intermetallic V₇Mo₃Cr₂ (space group I4/mmm) by DFT-r2SCAN → nearest neighbours (V–Cr) 2.57 Å, nearest neighbours (V–Mo) 2.59 Å, nearest neighbours (V–V) 2.63 Å
C15H15FN4O2S2 (space group P-1) by r²SCAN+rVV10 → nearest neighbours (C–H) 1.08 Å, nearest neighbours (C–O) 1.22 Å, nearest neighbours (C–N) 1.32 Å, nearest neighbours (C–F) 1.34 Å, nearest neighbours (C–C) 1.38 Å, nearest neighbours (C–S) 1.67 Å
yttrium zinc silicide (Y₂Zn₃Si) (space group Pmm2) by DFT-r2SCAN → nearest neighbours (Zn–Si) 2.42 Å, nearest neighbours (Zn–Zn) 2.42 Å, nearest neighbours (Y–Si) 3.07 Å, nearest neighbours (Y–Zn) 3.07 Å
intermetallic ScZrPd₂Sn₂ (space group R3m) by DFT-r2SCAN → nearest neighbours (Zr–Pd) 2.74 Å, nearest neighbours (Pd–Sn) 2.75 Å, nearest neighbours (Sc–Pd) 2.76 Å
C19H17NO3 (space group P-1) by r²SCAN+rVV10 → nearest neighbours (H–N) 1.02 Å, nearest neighbours (C–H) 1.08 Å, nearest neighbours (C–O) 1.22 Å, nearest neighbours (C–C) 1.36 Å
intermetallic FePtCu (space group P2₁/m) by DFT-r2SCAN → nearest neighbours (Fe–Pt) 2.57 Å, nearest neighbours (Cu–Cu) 2.58 Å
barium tantalum nitride (Ba₂TaN₃) (space group Cmcm) by DFT-r2SCAN → nearest neighbours (Ta–N) 1.92 Å, nearest neighbours (Ba–N) 2.64 Å
yttrium zinc nickel oxide (Y₂ZnNiO₆) (space group R3̄) by r²SCAN+U → nearest neighbours (Ni–O) 1.87 Å, nearest neighbours (Zn–O) 2.03 Å, nearest neighbours (Y–O) 2.23 Å
Li2NiGaO4 (space group P2/m) by r²SCAN+U → nearest neighbours (Ni–O) 1.91 Å, nearest neighbours (Ga–O) 1.96 Å, nearest neighbours (Li–O) 2.08 Å
Hf3RhCu2Al3 (space group P-62m) by DFT-r2SCAN → nearest neighbours (Cu–Al) 2.49 Å, nearest neighbours (Rh–Al) 2.58 Å, nearest neighbours (Hf–Rh) 2.73 Å
RuSbAs (space group Pmn2₁) by DFT-r2SCAN → nearest neighbours (Ru–As) 2.48 Å, nearest neighbours (Ru–Sb) 2.62 Å
C₁₀H₁₂Cu₂N₁₀O₂ (space group P2₁/c) by r²SCAN+rVV10 → nearest neighbours (N–H) 1.02 Å, nearest neighbours (C–H) 1.09 Å, nearest neighbours (C–N) 1.17 Å, nearest neighbours (C–O) 1.27 Å, nearest neighbours (Cu–N) 1.93 Å
intermetallic DyCoSn₂ (space group P1̄) by DFT-r2SCAN → nearest neighbours (Co–Sn) 2.47 Å, nearest neighbours (Dy–Sn) 3.12 Å
nickel iron selenide (NiFe₂Se₄) (space group Cm) by DFT-r2SCAN → nearest neighbours (Fe–Se) 2.46 Å, nearest neighbours (Ni–Se) 2.48 Å
intermetallic Y₃Rh₂IrZn₃ (space group P6̄2m) by DFT-r2SCAN → nearest neighbours (Ir–Zn) 2.61 Å, nearest neighbours (Rh–Zn) 2.73 Å, nearest neighbours (Y–Ir) 2.88 Å
intermetallic NbMnIr₂ (space group P4/mmm) by DFT-r2SCAN → nearest neighbours (Mn–Ir) 2.72 Å, nearest neighbours (Nb–Ir) 2.72 Å
barium aluminum antimonide (Ba₄AlSb₄) (space group P4₂/nmc) by r²SCAN+rVV10 → nearest neighbours (Al–Sb) 2.71 Å, nearest neighbours (Ba–Al) 3.44 Å
Ca3Pd4Ga7 (space group C2/m) by DFT-r2SCAN → nearest neighbours (Pd–Ga) 2.52 Å, nearest neighbours (Ca–Pd) 2.96 Å, nearest neighbours (Ca–Ga) 3.06 Å
RbKSr2Bi2 (space group P4mm) by r²SCAN+rVV10 → nearest neighbours (Sr–Bi) 3.36 Å, nearest neighbours (K–Bi) 3.56 Å, nearest neighbours (Rb–Bi) 3.62 Å
PuBr₃Cl (space group Imma) by r²SCAN+rVV10 → nearest neighbours (Pu–Br) 2.66 Å, nearest neighbours (Pu–Cl) 2.69 Å
NaTl2NpBr8 (space group P2/m) by r²SCAN+rVV10 → nearest neighbours (Np–Br) 2.75 Å, nearest neighbours (Na–Br) 2.89 Å, nearest neighbours (Tl–Br) 2.94 Å
intermetallic LaNiOs (space group Imma) by DFT-r2SCAN → nearest neighbours (Os–Os) 2.52 Å, nearest neighbours (Ni–Os) 2.69 Å, nearest neighbours (La–Ni) 3.01 Å
Pd6B (space group Fddd) by DFT-r2SCAN → nearest neighbours (Pd–B) 2.05 Å
intermetallic MoFeNi (space group C2/m) by DFT-r2SCAN → nearest neighbours (Mo–Fe) 2.54 Å, nearest neighbours (Mo–Ni) 2.56 Å